At the HSE06 hybrid DFT level, Ba<sub>2</sub>GeSe<sub>4</sub> (space group P2<sub>1</sub>/m, No. 11) shows a calculated minimum direct band gap of 2.482 eV.
At the LAK level, BiBa<sub>5</sub>SbO<sub>2</sub> (space group Cm, No. 8) shows a calculated minimum direct band gap of 1.263 eV.
According to r2SCAN meta-GGA, MnK<sub>2</sub>S<sub>2</sub> (space group Ibam, No. 72) (uniaxial ε_[100] = +1.5%, ε<sub>⊥</sub> = 0) has a magnetic moment of 1.0 μB per atom.
According to HSE06+D3(BJ), InLuCl<sub>6</sub> (space group C2/c, No. 15) has a calculated E<sub>gap</sub> of 5.0 eV.